First-principles data

Crystal & Symmetry & System & Method & Result \\
\hline
Y12AlSn3 & P4/mmm & - & MACE-MPA-0 (machine-learned potential) & isotropic shear modulus μ (Hill approximation) 28.75 GPa; Hill-averaged Young's modulus 70.65 GPa; c11 68.96 GPa; c12 31.61 GPa; c13 30.75 GPa; c33 66.87 GPa \\
InAl4NSb4 & I-4 & at 1 GPa & HSEsol & theoretical direct gap Eg,dir 1.348 eV; harmonic average of the effective mass of holes over crystal directions 0.586 mₑ \\